NiPd2PtSi4 [P-1], 2 + 2 superlattice by DFT (PBE) → average distance from Ni to its 10 nearest neighbors 2.593 Å
Ge3Ni4Si [Pm] by DFT (PBE) → average distance from Ni to its 10 nearest neighbors 2.564 Å